Calculated properties

Crystal & System & Theory & Remark & Result \\
\hline
isolated neutral Mo–Lu atom pair & lowest electronic state found, relative to the separate atoms & scalar-relativistic r2SCAN & not checked against measurements & interaction energy at a separation of 0.35 Å 10001.6 eV; interaction energy at a separation of 0.4 Å 6847.1 eV; interaction energy at a separation of 0.45 Å 4803.4 eV; interaction energy at a separation of 0.5 Å 3382.9 eV; interaction energy at a separation of 0.6 Å 1761.7 eV; interaction energy at a separation of 0.7 Å 994.3 eV \\
isolated neutral Mo–Pd atom pair & lowest electronic state found, relative to the separate atoms & scalar-relativistic Hartree-Fock & not checked against measurements & interaction energy at a separation of 0.7 Å 943.3 eV; interaction energy at a separation of 0.8 Å 550.6 eV; interaction energy at a separation of 0.9 Å 324.5 eV; interaction energy at a separation of 1 Å 196.4 eV; interaction energy at a separation of 1.1 Å 121.8 eV; interaction energy at a separation of 1.2 Å 76.88 eV \\